formula & symmetry & case & method & remark & result & experiment \\
\hline
Ir5Co9 & P3m1, trigonal & - & PET-OMat-S (machine-learned potential) & - & K_0 196 GPa & - \\
VZnHgGa & Pmmm, orthorhombic & - & BEEF-vdW & - & DOS within ~0.4 eV of E_F 0.657 states/eV per atom & - \\
Zn2Ga2Al3 (100) surface & C2/m, monoclinic & 22.8 Å thick layer & BLYP & - & vacuum work function 3.68 eV & - \\
AlBN2 (100) surface & P-4m2, tetragonal & 9.8 Å thick layer & HSE12s & - & calculated direct band gap 3.848 eV & - \\
CrS2 & R3m & sheet, 1 layer & DFT-LDA & - & harmonic mean of the directional hole effective masses 0.886 m0 & - \\
Ta5Cr (100) surface & Cmmm, orthorhombic & 9.2 Å thick layer & HISS+SOC & doubtful: it includes the strain energy of another functional's geometry & surface energy 2.86 J/m² & - \\
BaBOF3 & P21/c & S substituting for F (site 1 of 3), 1 in 24 & DFT (PBEsol) & doubtful: the cell isn't fully relaxed & calculated largest E_g near the Fermi energy 4.952 eV; calculated highest occupied to lowest unoccupied eigenvalue gap 0.430 eV & - \\
PtNiAl3 & P3m1 & - & r2SCAN meta-GGA & - & DOS within ~0.4 eV of E_F 0.218 states/eV per atom & - \\
TaWSiC3 & Cm, monoclinic & - & DFT (PBEsol) & - & DOS within ~0.4 eV of E_F 0.387 states/eV per atom; VRH shear modulus G 86.68 GPa; E_VRH 231.3 GPa; Poisson's ratio ν_H in the Hill approximation 0.334; polycrystalline longitudinal elastic wave velocity v_l 5.991 km s⁻¹; transverse elastic wave velocity in the polycrystal 2.990 km s⁻¹ & - \\
Ga2AlAsSe3 (010) surface & Cm, monoclinic & 7.7 Å thick layer & HSE12 & doubtful: the cells may differ in a second way, such as a distortion that only some of them made, so their differences needn't come from the stated change & calculated direct band gap 2.907 eV & - \\
ZrNbNO3 & P21, monoclinic & V_O (q = 0) (next to 1 Nb and 2 Zr), supercell size: 24 atoms & HSE06 hybrid DFT & - & mean outward relaxation of the nearest neighbours around the defect 0.007 Å; maximum displacement of a host atom from its unrelaxed position 0.130 Å & - \\
Zr3InC & Cmcm, orthorhombic & Sn_In, 1 of 6 replaced & DFT (PBEsol) & - & ΔE_sub -0.79 eV & - \\
TiAl2 & Pmmn & (010) surface, 3.7 Å film & DFT (PBEsol) & - & DOS within ~0.2 eV of E_F 1.230 states/eV per atom & - \\
NiS2 & - & film, in (100) orientation,, thickness ≈ 9 Å & HISS & - & DOS within ~0.2 eV of E_F 0.432 states/eV per atom & - \\
Hf2TiVN4 & R-3m, rhombohedral & O_N (next to 3 Hf and 3 V), 25% O substitution & vdW-DF2 & - & DOS within ~0.4 eV of E_F 0.493 states/eV per atom; spin polarization around the Fermi energy 18.17 %; total spin magnetic moment of the cell 1.276 μ_B; highest spin moment of any atom 1.220 μ_B & - \\
BaIrRhB2 & I-4m2, tetragonal & Ir_i (q = 0), 25-atom simulation cell, with respect to the elemental phases & DFT-LDA & doubtful: it includes the strain energy of another functional's geometry & ΔE_f 0.01 eV & - \\
RhPt2Pd8 (001) surface & C2/m, monoclinic & 11.8 Å thick layer & BEEF-vdW & doubtful: it includes the strain energy of another functional's geometry & surface energy 1.75 J/m² & - \\
Ba5Ag3 & P63/mcm, hexagonal & Ca_Ba (14-fold site), 1 of 20 replaced & PET-OMAD-S (machine-learned potential) & - & ΔE_sub -0.14 eV & - \\
NbCrS5 & P21/m, monoclinic & - & DFT (PBEsol) & - & magnetization M 0.37 μB/atom & - \\
zinc-blende GaN & F-43m & V substituting for Ga, 1 in 16 & r2SCAN meta-GGA & - & cell parameter a 4.506 Å; mean dopant-site bond length (CN = 4) 1.974 Å; lattice volume change on a per-atom basis 0.515 % & - \\
Tl2Pb2Se3 & P-1, triclinic & - & DFT (PBEsol) & - & cell parameter a 4.302 Å; unit cell dimension b 6.736 Å; unit cell dimension c 7.500 Å & - \\
Ca2In2Bi3 & - & film, in (001) orientation,, ~10 Å thick ({0001} of the parent hexagonal lattice), outermost In replaced by Ga & DFT-LDA & - & DOS within ~0.2 eV of E_F 0.519 states/eV per atom & - \\
K2HSBr (010) surface & P21/m, monoclinic & 7.2 Å thick layer & r2SCAN meta-GGA & - & calculated direct band gap 3.611 eV & - \\
LaCuSO & R3m & - & HSE06 hybrid DFT & - & calculated VBM–CBM gap 3.18 eV & LaCuSO (1111): band gap = 3.1 eV (p-type) \\
SnSi5C6 & P-4m2 & Sb substituting for Sn, 1 in 4 & r2SCAN meta-GGA & - & cell parameter a 3.153 Å; unit cell dimension c 13.47 Å; mean dopant-site bond length (CN = 4) 2.096 Å; lattice volume change on a per-atom basis -0.093 % & - \\
Sc4CoCu3 & P4/mmm, tetragonal & - & r2SCAN meta-GGA & - & formation enthalpy -0.30 eV atom⁻¹ & - \\
GaBAs2 & I-42d, tetragonal & Si_Ga, 1 of 16 replaced & HSE06 hybrid DFT & - & calculated largest E_g near the Fermi energy 1.269 eV; calculated highest occupied to lowest unoccupied eigenvalue gap 0.000 eV & - \\
InGa7P5As3 & Pm & Si substituting for Ga (site 2 of 7), 1 in 28 & r2SCAN meta-GGA & - & cell parameter a 6.869 Å; unit cell dimension b 3.958 Å; unit cell dimension c 13.08 Å; mean dopant-site bond length (CN = 4) 2.309 Å; lattice volume change on a per-atom basis 0.310 % & - \\
α-K3NiO2 & - & - & sX-LDA & - & calculated largest E_g near the Fermi energy 1.172 eV; calculated highest occupied to lowest unoccupied eigenvalue gap 1.172 eV; highest spin moment of any atom 1.312 μ_B & - \\
Rh2CoAl (11-20) surface & P3m1, trigonal & 5.4 Å thick layer & DFT (PBEsol) & - & surface energy 2.44 J/m² & - \\
Al4NP3 & R3m, rhombohedral & - & HISS & - & calculated direct band gap 1.682 eV & - \\
InSb-IV & Cmcm & Na substituting for In (site 1 of 2), 1 in 12 & DFT (PBEsol) & doubtful & ΔE_sub -0.13 eV & - \\